Computed values

[Sn(C6H4O2)(H2O)2] in aqueous solution, seesaw, singlet, ligand bound by 2 phenolic O; ligand, in any protonation state: catecholate | B3LYP-D4/C-PCM with 12 explicit outer waters | mean bond length from Sn to the ligand's phenolic O: 2.165 Å | mean bond length from Sn to water: 2.575 Å | number of hydrogen bonds donated to the outer waters: 4 | number of hydrogen bonds accepted from the outer waters: 5
[Sn(C6H4O2)(OH)2]²⁻ anion in water, seesaw, singlet, ligand bound by 2 phenolic O; ligand, in any protonation state: catecholate | B3LYP-D4/C-PCM with 12 explicit outer waters | mean bond length from Sn to the ligand's phenolic O: 2.332 Å | mean bond length from Sn to hydroxide: 2.182 Å | number of hydrogen bonds donated to the outer waters: 2 | number of hydrogen bonds accepted from the outer waters: 8